DFT results

compound & case & functional & remark & result \\
\hline
reaction MoCp(NH)* → MoCpN* + H* on Mo/N-terminated β-Mo2N(001) & - & harmonic transition-state theory on optB88-vdW//rev-vdW-DF2 & the same calculation in rev-vdW-DF2 missed its lab check on barriers & base-10 logarithm of the forward reaction rate constant in s⁻¹ at 200 °C 1.5; base-10 logarithm of the forward reaction rate constant in s⁻¹ at 300 °C 3.6; base-10 logarithm of the forward reaction rate constant in s⁻¹ at 400 °C 5.1; base-10 logarithm of the per-site reverse rate constant in s⁻¹ at 300 °C and unit coverages 6.0 \\
reaction AlH(N(CH3)2)* → AlH* + N(CH3)2* on Al-terminated γ-TiAl(110) & - & harmonic transition-state theory on r2SCAN+rVV10//rev-vdW-DF2 & the same calculation in rev-vdW-DF2 missed its lab check on barriers; the slab's lower magnetic state isn't used & base-10 logarithm of the forward reaction rate constant in s⁻¹ at 200 °C 4.6; base-10 logarithm of the forward reaction rate constant in s⁻¹ at 300 °C 6.2; base-10 logarithm of the forward reaction rate constant in s⁻¹ at 400 °C 7.2; base-10 logarithm of the per-site reverse rate constant in s⁻¹ at 300 °C and unit coverages 8.2 \\
AlCl3I(a) → AlCl2I(a) + Cl(a) on the Al-terminated (001) face of θ-CuAl2 & - & harmonic transition-state theory on r2SCAN+rVV10//rev-vdW-DF2 & the same calculation in rev-vdW-DF2 missed its lab check on barriers & base-10 logarithm of the forward reaction rate constant in s⁻¹ at 200 °C 11.4; base-10 logarithm of the forward reaction rate constant in s⁻¹ at 300 °C 11.6; base-10 logarithm of the forward reaction rate constant in s⁻¹ at 400 °C 11.8; base-10 logarithm of the per-site reverse rate constant in s⁻¹ at 300 °C and unit coverages 10.8 \\
the reaction SiCl* + H* → HCl* + Si* on Si-terminated MnP-type RhSi(011) (axes b < a < c) & - & harmonic transition-state theory on rev-vdW-DF2 & this method missed its lab check on barriers & log10 of the forward rate coefficient in s⁻¹ per surface site at 200 °C, for unit coverages of the reactants -0.7; log10 of the forward rate coefficient in s⁻¹ per surface site at 300 °C, for unit coverages of the reactants 1.7; log10 of the forward rate coefficient in s⁻¹ per surface site at 400 °C, for unit coverages of the reactants 3.4; base-10 logarithm of the per-site reverse rate constant in s⁻¹ at 300 °C and unit coverages 9.0 \\
cleavage of the acetylacetonate ligand from adsorbed AlH(acac) on Al/Ni-terminated NiAl(110) (both fragments remaining adsorbed) & acac: acetylacetonate & harmonic transition-state theory on rev-vdW-DF2 & this method missed its lab check on barriers & base-10 logarithm of the forward reaction rate constant in s⁻¹ at 200 °C -1.3; base-10 logarithm of the forward reaction rate constant in s⁻¹ at 300 °C 1.3; base-10 logarithm of the forward reaction rate constant in s⁻¹ at 400 °C 3.1; base-10 logarithm of the per-site reverse rate constant in s⁻¹ at 300 °C and unit coverages 10.3 \\
splitting of SiCl(CH$_{3}$)$_{3}$* into co-products SiCl(CH$_{3}$)$_{2}$* and CH$_{3}$* on the (111) face of iridium & - & harmonic transition-state theory on optB88-vdW//rev-vdW-DF2 & the same calculation in rev-vdW-DF2 missed its lab check on barriers; a lower path, on which other bonds change too, may exist & base-10 logarithm of the forward reaction rate constant in s⁻¹ at 200 °C -2.8; base-10 logarithm of the forward reaction rate constant in s⁻¹ at 300 °C -0.3; base-10 logarithm of the forward reaction rate constant in s⁻¹ at 400 °C 1.4; base-10 logarithm of the per-site reverse rate constant in s⁻¹ at 300 °C and unit coverages -8.8; log10 of the reaction probability per gas-surface collision at 300 °C -10.4 \\
the reaction NH3* + Br* → NH2* + HBr* on Al/Sc-terminated Al3Sc(111) & - & harmonic transition-state theory on RPBE//rev-vdW-DF2 & - & log10 of the forward rate coefficient in s⁻¹ per surface site at 200 °C, for unit coverages of the reactants -4.5; log10 of the forward rate coefficient in s⁻¹ per surface site at 300 °C, for unit coverages of the reactants -1.7; log10 of the forward rate coefficient in s⁻¹ per surface site at 400 °C, for unit coverages of the reactants 0.2; base-10 logarithm of the per-site reverse rate constant in s⁻¹ at 300 °C and unit coverages 10.4 \\
dissociation of adsorbed C$_{2}$H$_{4}$ into 2 adsorbed CH$_{2}$ on the Si-terminated TaSi$_{2}$(10$\bar{1}$2) surface & - & harmonic transition-state theory on r2SCAN+rVV10//rev-vdW-DF2 & the same calculation in rev-vdW-DF2 missed its lab check on barriers; the surface itself rearranges & base-10 logarithm of the forward reaction rate constant in s⁻¹ at 200 °C 3.0; base-10 logarithm of the forward reaction rate constant in s⁻¹ at 300 °C 4.8; base-10 logarithm of the forward reaction rate constant in s⁻¹ at 400 °C 6.2; base-10 logarithm of the per-site reverse rate constant in s⁻¹ at 300 °C and unit coverages 1.9; log10 of the reaction probability per gas-surface collision at 300 °C -1.5 \\
CH$_{3}$Cl(ads) → CH$_{3}$(ads) + Cl(ads) on the Co(0001) surface & - & harmonic transition-state theory on RPBE//rev-vdW-DF2 & the reactant is unbound in this method, so this means little & base-10 logarithm of the forward reaction rate constant in s⁻¹ at 200 °C 8.6; base-10 logarithm of the forward reaction rate constant in s⁻¹ at 300 °C 9.5; base-10 logarithm of the forward reaction rate constant in s⁻¹ at 400 °C 10.2 \\
AlH$_{3}$Cl* → AlH$_{3}$* + Cl* on the Al-terminated Al$_{3}$Ti(110) surface & - & harmonic transition-state theory on rev-vdW-DF2 & this method missed its lab check on barriers & base-10 logarithm of the forward reaction rate constant in s⁻¹ at 200 °C 9.0; base-10 logarithm of the forward reaction rate constant in s⁻¹ at 300 °C 9.6; base-10 logarithm of the forward reaction rate constant in s⁻¹ at 400 °C 10.1; base-10 logarithm of the per-site reverse rate constant in s⁻¹ at 300 °C and unit coverages 11.0 \\
reaction Ru(Me-amd)2(CO)2* + O* → Ru(Me-amd)(CO)2* + CH3NC(CH3)(O)NCH3* on Ru(0001) & Me-amd: N,N'-dimethylacetamidinate & harmonic transition-state theory on optB88-vdW//rev-vdW-DF2 & the same calculation in rev-vdW-DF2 missed its lab check on barriers; only an estimate, as no saddle converged & log10 of the forward rate coefficient in s⁻¹ per surface site at 200 °C, for unit coverages of the reactants 1.1; log10 of the forward rate coefficient in s⁻¹ per surface site at 300 °C, for unit coverages of the reactants 3.3; log10 of the forward rate coefficient in s⁻¹ per surface site at 400 °C, for unit coverages of the reactants 4.9; base-10 logarithm of the per-site reverse rate constant in s⁻¹ at 300 °C and unit coverages 1.6 \\
fragmentation of adsorbed SiHCH$_{3}$ into CH$_{3}$ and SiH adspecies on Si-terminated NiSi$_{2}$(111) & - & harmonic transition-state theory on r2SCAN+rVV10//rev-vdW-DF2 & the same calculation in rev-vdW-DF2 missed its lab check on barriers & base-10 logarithm of the forward reaction rate constant in s⁻¹ at 200 °C -1.5; base-10 logarithm of the forward reaction rate constant in s⁻¹ at 300 °C 0.9; base-10 logarithm of the forward reaction rate constant in s⁻¹ at 400 °C 2.7; base-10 logarithm of the per-site reverse rate constant in s⁻¹ at 300 °C and unit coverages -1.3 \\
the reaction CH2NC* → CH2* + CN* on Al/Co-terminated CoAl(110) & - & harmonic transition-state theory on r2SCAN+rVV10//rev-vdW-DF2 & the same calculation in rev-vdW-DF2 missed its lab check on barriers; the energy of spin polarization is rev-vdW-DF2's; the program warned about an electronic state; the barrier may be far too high, as the path may not begin at the reactant's lowest pose; the slab's lower magnetic state isn't used & base-10 logarithm of the forward reaction rate constant in s⁻¹ at 200 °C 6.8; base-10 logarithm of the forward reaction rate constant in s⁻¹ at 300 °C 7.8; base-10 logarithm of the forward reaction rate constant in s⁻¹ at 400 °C 8.5; base-10 logarithm of the per-site reverse rate constant in s⁻¹ at 300 °C and unit coverages 0.2 \\
*MoO$_{2}$Cl$_{2}$ → *MoOCl$_{2}$ + *O on Mo(110) predosed with hydrogen to 5.3 atoms nm⁻² & 1.12 nm² cell & harmonic transition-state theory on rev-vdW-DF2 & this method missed its lab check on clean surfaces' barriers; it may split as it lands; may be too fast, as any rise to the separated fragments isn't counted & base-10 logarithm of the forward reaction rate constant in s⁻¹ at 200 °C 10.1; base-10 logarithm of the forward reaction rate constant in s⁻¹ at 300 °C 10.6; base-10 logarithm of the forward reaction rate constant in s⁻¹ at 400 °C 11.0 \\
surface dissociation step Si2Cl6* + * → SiCl2SiCl3* + Cl* on Co/Si-terminated CoSi(100) & - & harmonic transition-state theory on RPBE//rev-vdW-DF2 & the reactant is unbound in this method, so this means little & base-10 logarithm of the forward reaction rate constant in s⁻¹ at 200 °C 11.9; base-10 logarithm of the forward reaction rate constant in s⁻¹ at 300 °C 12.1; base-10 logarithm of the forward reaction rate constant in s⁻¹ at 400 °C 12.2 \\
CHNH$_{2}$(ads) → CNH$_{2}$(ads) + H(ads) on the Ni(111) surface & - & harmonic transition-state theory on rev-vdW-DF2 & this method missed its lab check on barriers & base-10 logarithm of the forward reaction rate constant in s⁻¹ at 200 °C 13.0; base-10 logarithm of the forward reaction rate constant in s⁻¹ at 300 °C 13.1; base-10 logarithm of the forward reaction rate constant in s⁻¹ at 400 °C 13.1; base-10 logarithm of the per-site reverse rate constant in s⁻¹ at 300 °C and unit coverages 5.0 \\